{"formula": "amorphous InGaZnO4 (cooled at 270 K/ps)", "case": "Ga atom (neighbours O at 1.85, 1.86, 1.86 and 1.89 Å; nearest metal In at 2.98 Å; 3.29 Å from the defect) at an O vacancy (charge +2; the missing O was bonded to 3 In and 1 Zn; nearest metals In at 1.8 Å, Zn at 2.2 Å, In at 2.4 Å, In at 2.6 Å and Zn at 3.3 Å)", "xc": "r2SCAN meta-GGA", "remark": "not checked against measurements; a learned potential made the glass; includes a lasting rearrangement of the glass; without the cell's charged background, about 0.2 eV higher per unit of positive charge; with the core hole its sign may differ", "initial-state Ga 1s binding energy relative to the average for gallium in the defect-free film [eV]": 0.58, "initial-state chemical shift of the Ga 1s XPS binding energy from the same atom's defect-free value [eV]": 0.78}